BaPd2Ge (space group R-3m), (11-20) surface, 4.4 Å film | DFT (PBEsol) | electronic DOS in a window of about ±0.2 eV centered on the Fermi energy 0.356 states/eV per atom
tin sesquiselenide (space group R-3m) | rVV10 | electronic DOS in a window of about ±0.4 eV centered on the Fermi energy 0.493 states/eV per atom
CoPt2Ni3 (space group P-3m1), (10-10) surface, 4.6 Å thick | EAM (force field) | surface energy per unit area 2.4 J/m^2
ordered Ge1.75Si0.25C (space group P3m1), neutral antisite silicon on the germanium sublattice (site 3 of 7), supercell size: 36 atoms | DFT-LDA | electronic DOS in a window of about ±0.4 eV centered on the Fermi energy 0.177 states/eV per atom
lithia (space group Fm-3m), antimony on the lithium site, site fraction 1/16 | DFT (PBEsol) | substitution energy 5.6 eV
Ag8Cu (space group P-1) | PET-MAD-S 1.6 (machine-learned potential) | lowest zone-centre optic mode frequency (negative when imaginary) 71.62 cm⁻¹
K2NbCl2Br4 (space group C2/m), (001) surface, 11.8 Å film | PBEsol+DMFT | largest persistent d-electron local moment in the paramagnet 0.932 μB | maximum instantaneous local moment of a d shell 1.638 μB
La2Pt4InSi3 (space group C222), Zn substituting for Si (4-fold site), 1 in 9 | r2SCAN meta-GGA | lattice constant a 6.096 Å | b-axis length 6.176 Å | cell parameter along the c axis 10.32 Å | doped-site bond distance d_avg, averaged over the 4 nearest neighbours 2.799 Å | ΔV/V (per-atom volumes) 0.498 %
CoNi2Ga3 (space group P4/mmm), (101) surface, 10.7 Å thick | HSE06 hybrid DFT | theoretical energy band gap 0.0 eV
TaMo2SnS8 (space group P-6m2), neutral molybdenum vacancy, relative to the pure elements, supercell of 36 atoms | DFT-LDA (remark: doubtful: it includes the strain energy of another functional's geometry) | formation energy 5.8 eV
Mg4Pt2Ga3 (space group C2/m), (100) surface, 13.6 Å thick | HSE06 hybrid DFT | electronic DOS in a window of about ±0.2 eV centered on the Fermi energy 0.191 states/eV per atom
Y3RhPd2Sn3 (space group P31m), cadmium on the tin site, site fraction 1/9 | HSE06 hybrid DFT | electronic DOS in a window of about ±0.4 eV centered on the Fermi energy 0.357 states/eV per atom
WRu2Ga (space group P4/mmm), (110) surface, 4.2 Å thick | r²SCAN+SOC | work function φ 4.9 eV
Ni5Cu (space group P4/mmm), (110) surface, 3.5 Å thick | SevenNet-0 (machine-learned potential) | surface energy per unit area 1.9 J/m^2
CoPtNi2Si2 (space group P4mm) | SOGGA | electronic DOS in a window of about ±0.4 eV centered on the Fermi energy 0.678 states/eV per atom
Cu2CrSe4, sheet | r²SCAN+rVV10 | E_vac − E_CBM 4.8 eV
CaC4O4 (space group I41/amd), neutral C vacancy (2-fold site), 36-atom cell | r²SCAN+D3(BJ) | net magnetic moment of the simulation cell (spin only) 2 μB | maximum local spin moment 0.688 μB
RbErO2 (space group R-3m), (11-20) surface, 3.4 Å thick | DFT (PBEsol) | total magnetic moment per atom 0.8 μB per atom
Ba2Pt6AlP (space group R-3m), (11-20) surface, 9.8 Å thick | r2SCAN meta-GGA | work function φ 4.2 eV
HfCoSi (space group Pnma), neutral Si interstitial, 24-atom cell | DFT (PBEsol) | electronic DOS in a window of about ±0.4 eV centered on the Fermi energy 0.517 states/eV per atom
B20 MnSi (space group P213), (001) surface, 4.5 Å film | r2SCAN meta-GGA | work function φ 4.4 eV
In8PAs7 (space group Pmm2), Se substituting for As (site 5 of 5), 1 in 14 | optB88-vdW (remark: doubtful: it includes the strain energy of another functional's geometry) | substitution energy -0.2 eV
Bi3InSb2Te9, two-dimensional crystal | DFT-LDA (remark: doubtful) | E_vac − E_CBM 4.5 eV
Ba4AsBr5 (space group Immm) | DFT-LDA (remark: doubtful: it includes the strain energy of another functional's geometry) | heat of formation -2.3 eV/atom
Sc5Ir3 (space group P-1), hafnium on the scandium site (site 2 of 3), site fraction 1/20 | MS-B86bl | electronic DOS in a window of about ±0.4 eV centered on the Fermi energy 0.714 states/eV per atom
MnGaGe (space group I4/mmm) | r²SCAN+rVV10 | electronic DOS in a window of about ±0.4 eV centered on the Fermi energy 0.484 states/eV per atom | degree of spin polarisation around EF -18.46 % | maximum local spin moment 3.287 μB [measured: MnGaGe (Cu2Sb type, P4/nmm): ordered moment 1.66 μB (for Mn, M(I) site)]
MgMnSn4 (space group Fmmm), copper on the manganese site, site fraction 1/4 | SevenNet-l3i5 (machine-learned potential) | substitution energy 0.0 eV
KBaSb (space group F-43m), (110) surface, 14.4 Å thick | DFT (PBEsol) | theoretical lowest direct bandgap 0.941 eV
Zr8NO3 (space group C2/m), neutral Zr vacancy (site 1 of 3), 36-atom cell, from the pure elements | HSE06 hybrid DFT (remark: doubtful: it includes the strain energy of another functional's geometry) | formation energy 3.7 eV
FeRhPdZn (space group F-43m), (110) surface, 8.4 Å thick | DFT (PBEsol) | surface energy per unit area 1.9 J/m^2
Ca2Ni2GaC (space group Immm), neutral calcium interstitial, supercell size: 24 atoms | HISS | electronic DOS in a window of about ±0.4 eV centered on the Fermi energy 0.270 states/eV per atom
Si2S3Se (space group Cm), As substituting for S (site 2 of 3), 1 in 24 | rVV10 | net magnetic moment of the simulation cell (spin only) 1 μB | maximum local spin moment 0.337 μB